{"formula": "Ga4TiO8", "sg": "C2/m", "case": "at 2 GPa", "xc": "r²SCAN", "cell length a [Å]": 12.18, "b lattice parameter [Å]": 3.025, "c [Å]": 9.495, "crystal density [g cm⁻³]": 5.230, "average distance from each atom to its closest neighbor [Å]": 1.872, "smallest first-neighbour distance of oxygen [Å]": 1.825}
{"formula": "Sr2W3O8", "sg": "C2/m", "case": "-3.6% biaxial strain in the (010) plane", "xc": "r²SCAN", "cell length a [Å]": 11.88, "b lattice parameter [Å]": 6.045, "c [Å]": 4.777, "crystal density [g cm⁻³]": 8.530, "average distance from each atom to its closest neighbor [Å]": 2.064, "smallest first-neighbour distance of tungsten [Å]": 1.993}
{"formula": "In₂Cu₂Hf₂Se₅S", "sg": "Pm, monoclinic", "case": "-1.5% uniaxial strain along [100]", "xc": "r²SCAN", "cell length a [Å]": 8.604, "b lattice parameter [Å]": 3.815, "c [Å]": 9.311, "crystal density [g cm⁻³]": 6.608, "average distance from each atom to its closest neighbor [Å]": 2.616, "smallest first-neighbour distance of copper [Å]": 2.293}
{"formula": "ordered BaIn₂.₅Al₁.₅", "sg": "P4̄m2, tetragonal", "case": "at 1 GPa", "xc": "r²SCAN", "cell length a [Å]": 4.802, "c [Å]": 11.68, "crystal density [g cm⁻³]": 5.731, "average distance from each atom to its closest neighbor [Å]": 2.962, "smallest first-neighbour distance of aluminum [Å]": 2.714, "longest Al–neighbour distance in the first coordination sphere [Å]": 2.785}
{"formula": "Ir₄Pt₆Ni₂CuAu₃", "sg": "P1, triclinic", "case": "at 3 GPa", "xc": "r²SCAN", "cell length a [Å]": 4.720, "b lattice parameter [Å]": 5.471, "c [Å]": 9.901, "crystal density [g cm⁻³]": 19.41, "average distance from each atom to its closest neighbor [Å]": 2.632, "smallest first-neighbour distance of platinum [Å]": 2.616}
{"formula": "NbMoCu₂Al₄", "sg": "C2, monoclinic", "xc": "r²SCAN", "cell length a [Å]": 5.193, "b lattice parameter [Å]": 15.59, "c [Å]": 8.644, "crystal density [g cm⁻³]": 6.036, "average distance from each atom to its closest neighbor [Å]": 2.571, "conventional-cell β [deg]": 90.01}
{"formula": "HfZrNi₂Au", "sg": "Cmmm, orthorhombic", "case": "+1% biaxial strain in the (001) plane", "xc": "r²SCAN", "cell length a [Å]": 9.938, "b lattice parameter [Å]": 9.957, "c [Å]": 3.261, "crystal density [g cm⁻³]": 12.02, "average distance from each atom to its closest neighbor [Å]": 2.585, "smallest first-neighbour distance of hafnium [Å]": 2.595}
{"formula": "NbMoSe₄", "sg": "P3̄m1, trigonal", "case": "+0.75% uniaxial strain along [11-20]", "xc": "r2SCAN+D3(BJ)", "cell length a [Å]": 3.380, "c [Å]": 25.77, "crystal density [g cm⁻³]": 6.542, "average distance from each atom to its closest neighbor [Å]": 2.559, "smallest first-neighbour distance of molybdenum [Å]": 2.540, "longest Mo–neighbour distance in the first coordination sphere [Å]": 2.548}
{"formula": "TaPtSe₄", "sg": "P2/m, monoclinic", "case": "at 2 GPa", "xc": "r2SCAN+D3(BJ)", "cell length a [Å]": 5.742, "b lattice parameter [Å]": 3.618, "c [Å]": 6.234, "crystal density [g cm⁻³]": 8.871, "average distance from each atom to its closest neighbor [Å]": 2.539, "smallest first-neighbour distance of tantalum [Å]": 2.549}
{"formula": "RhPtAgAl", "sg": "F4̄3m, cubic", "case": "at 15 GPa", "xc": "r²SCAN", "cell length a [Å]": 6.088, "crystal density [g cm⁻³]": 12.74, "average distance from each atom to its closest neighbor [Å]": 2.636, "smallest first-neighbour distance of platinum [Å]": 2.636, "longest Pt–neighbour distance in the first coordination sphere [Å]": 2.636, "(V − V0)/V0 [%]": -6.564}
{"formula": "Ga₆AlP₆As", "sg": "R3m, rhombohedral", "xc": "HSE06", "cell length a [Å]": 3.881, "c [Å]": 66.56, "crystal density [g cm⁻³]": 4.051, "average distance from each atom to its closest neighbor [Å]": 2.369, "smallest first-neighbour distance of phosphorus [Å]": 2.361, "longest P–neighbour distance in the first coordination sphere [Å]": 2.373}
{"formula": "Ni₂Se", "sg": "Cmcm, orthorhombic", "xc": "r2SCAN+rVV10", "cell length a [Å]": 3.525, "b lattice parameter [Å]": 14.48, "c [Å]": 3.581, "crystal density [g cm⁻³]": 7.136, "average distance from each atom to its closest neighbor [Å]": 2.289, "smallest first-neighbour distance of nickel [Å]": 2.279}
{"formula": "Lu2RhCuGe4", "sg": "Amm2", "case": "-1% uniaxial strain along [010]", "xc": "r²SCAN", "cell length a [Å]": 4.279, "b lattice parameter [Å]": 3.918, "c [Å]": 17.23, "crystal density [g cm⁻³]": 9.278, "average distance from each atom to its closest neighbor [Å]": 2.534, "smallest first-neighbour distance of lutetium [Å]": 3.004}
{"formula": "SnGeAs4Te8", "sg": "C2/m", "xc": "r2SCAN+rVV10", "cell length a [Å]": 27.03, "b lattice parameter [Å]": 4.132, "c [Å]": 7.176, "crystal density [g cm⁻³]": 6.289, "average distance from each atom to its closest neighbor [Å]": 2.893, "conventional-cell β [deg]": 95.27}
{"formula": "W₅Ag₃", "sg": "Cmm2, orthorhombic", "xc": "r²SCAN", "cell length a [Å]": 3.145, "b lattice parameter [Å]": 4.442, "c [Å]": 18.71, "crystal density [g cm⁻³]": 15.79, "average distance from each atom to its closest neighbor [Å]": 2.721}
{"formula": "AgAlGeSe₄", "sg": "I4̄, tetragonal", "xc": "PBEsol", "cell length a [Å]": 5.710, "c [Å]": 10.47, "crystal density [g cm⁻³]": 5.094, "average distance from each atom to its closest neighbor [Å]": 2.424}
{"formula": "PdNiAu₆", "sg": "I4/mmm, tetragonal", "case": "+1% biaxial strain in the (001) plane", "xc": "r²SCAN", "cell length a [Å]": 4.141, "c [Å]": 15.31, "crystal density [g cm⁻³]": 17.04, "average distance from each atom to its closest neighbor [Å]": 2.776, "smallest first-neighbour distance of gold [Å]": 2.733, "longest Au–neighbour distance in the first coordination sphere [Å]": 2.928}
{"formula": "AuSe₂Br₆", "sg": "P1̄, triclinic", "case": "at 1 GPa", "xc": "r2SCAN+D3(BJ)", "cell length a [Å]": 4.132, "b lattice parameter [Å]": 7.610, "c [Å]": 8.713, "crystal density [g cm⁻³]": 5.297, "average distance from each atom to its closest neighbor [Å]": 2.406}
{"formula": "Hf₃Nb₃Pt₂", "sg": "Pmm2, orthorhombic", "case": "-4.5% uniaxial strain along [010]", "xc": "r²SCAN", "cell length a [Å]": 5.270, "b lattice parameter [Å]": 5.091, "c [Å]": 5.310, "crystal density [g cm⁻³]": 14.04, "average distance from each atom to its closest neighbor [Å]": 2.665, "smallest first-neighbour distance of niobium [Å]": 2.625}
{"formula": "VSCl", "sg": "C2/m, monoclinic", "xc": "rev-vdW-DF2", "cell length a [Å]": 11.91, "b lattice parameter [Å]": 3.226, "c [Å]": 5.707, "crystal density [g cm⁻³]": 3.611, "average distance from each atom to its closest neighbor [Å]": 2.342, "conventional-cell β [deg]": 96.74}
{"formula": "HfCrAl6", "sg": "P4/mmm", "case": "spins 120° spiral", "xc": "PBEsol", "cell length a [Å]": 3.837, "c [Å]": 8.413, "crystal density [g cm⁻³]": 5.261, "average distance from each atom to its closest neighbor [Å]": 2.712}
{"formula": "HfZrGe₂As₂", "sg": "P4mm, tetragonal", "xc": "r²SCAN", "cell length a [Å]": 3.669, "c [Å]": 8.312, "crystal density [g cm⁻³]": 8.380, "average distance from each atom to its closest neighbor [Å]": 2.702}
{"formula": "NaCuIn₂Se₄", "sg": "Fmm2, orthorhombic", "xc": "r²SCAN", "cell length a [Å]": 8.449, "b lattice parameter [Å]": 8.454, "c [Å]": 12.20, "crystal density [g cm⁻³]": 4.817, "average distance from each atom to its closest neighbor [Å]": 2.521}
{"formula": "Ga₅Al₂N₇", "sg": "Imm2, orthorhombic", "case": "Imm2 order with 29% unlike pairs", "xc": "r²SCAN", "cell length a [Å]": 3.158, "b lattice parameter [Å]": 22.12, "c [Å]": 4.464, "crystal density [g cm⁻³]": 5.333, "average distance from each atom to its closest neighbor [Å]": 1.920}
{"formula": "rocksalt columbium carbide", "xc": "r²SCAN", "cell length a [Å]": 4.482, "crystal density [g cm⁻³]": 7.741, "average distance from each atom to its closest neighbor [Å]": 2.241, "smallest first-neighbour distance of niobium [Å]": 2.241, "longest Nb–neighbour distance in the first coordination sphere [Å]": 2.241, "experimental value": "a = 4.47 Å (face centered cubic), density 7.78 g/cm³ (B1 (rock salt))"}
{"formula": "Ni₃Co", "sg": "P6₃/mmc, hexagonal", "case": "-1.2% biaxial strain in the (0001) plane", "xc": "PBEsol", "cell length a [Å]": 4.839, "c [Å]": 4.035, "crystal density [g cm⁻³]": 9.538, "average distance from each atom to its closest neighbor [Å]": 2.413, "smallest first-neighbour distance of nickel [Å]": 2.411, "longest Ni–neighbour distance in the first coordination sphere [Å]": 2.457}
{"formula": "Mo₂RuNiSi₂", "sg": "R3m, rhombohedral", "xc": "r²SCAN", "cell length a [Å]": 4.033, "c [Å]": 19.56, "crystal density [g cm⁻³]": 7.372, "average distance from each atom to its closest neighbor [Å]": 2.428}
{"formula": "Cs2GeClBr5", "sg": "I4mm", "xc": "HSE06", "cell length a [Å]": 7.704, "c [Å]": 10.95, "crystal density [g cm⁻³]": 3.950, "average distance from each atom to its closest neighbor [Å]": 2.753}
{"formula": "Au6Sn5", "sg": "C2/c", "case": "+1.5% biaxial strain in the (001) plane", "xc": "r²SCAN", "cell length a [Å]": 12.33, "b lattice parameter [Å]": 7.815, "c [Å]": 10.41, "crystal density [g cm⁻³]": 11.83, "average distance from each atom to its closest neighbor [Å]": 2.802, "smallest first-neighbour distance of tin [Å]": 2.766}
{"formula": "zinc diphosphide", "sg": "Pna2₁, orthorhombic", "case": "at 5 GPa", "xc": "HSE06", "cell length a [Å]": 9.123, "b lattice parameter [Å]": 5.029, "c [Å]": 4.912, "crystal density [g cm⁻³]": 3.753, "average distance from each atom to its closest neighbor [Å]": 2.199, "smallest first-neighbour distance of phosphorus [Å]": 2.142, "experimental value": "ZnP2 (β, monoclinic, P21/c) at ambient pressure: density 3.55 g/cm³"}
{"formula": "Hf₅ZrZn₂O₂", "sg": "Amm2, orthorhombic", "case": "at 8 GPa", "xc": "r²SCAN", "cell length a [Å]": 8.631, "b lattice parameter [Å]": 3.319, "c [Å]": 10.87, "crystal density [g cm⁻³]": 12.23, "average distance from each atom to its closest neighbor [Å]": 2.327, "smallest first-neighbour distance of zirconium [Å]": 2.253}
{"formula": "TiSb₃P", "sg": "Pm, monoclinic", "case": "+1% uniaxial strain along [010]", "xc": "r²SCAN", "cell length a [Å]": 6.136, "b lattice parameter [Å]": 3.300, "c [Å]": 6.499, "crystal density [g cm⁻³]": 6.094, "average distance from each atom to its closest neighbor [Å]": 2.657, "smallest first-neighbour distance of phosphorus [Å]": 2.442}